According to r²SCAN, BP (F-43m) (fully relaxed (111)[-1-12] shear deformation) has a separation of the boron–phosphorus neighbours most extended by the load when sheared to 17.5% strain of 2.011 Å, a separation of the boron–phosphorus neighbours most extended by the load when sheared to 21% strain of 2.037 Å, a separation of the boron–phosphorus neighbours most extended by the load when sheared to 24.5% strain of 2.072 Å, a separation of the boron–phosphorus neighbours most extended by the load when sheared to 26.2% strain of 2.101 Å, a separation of the boron–phosphorus neighbours most extended by the load when sheared to 28% strain of 2.133 Å and a separation of the boron–phosphorus neighbours most extended by the load when sheared to 31.5% strain of 2.280 Å.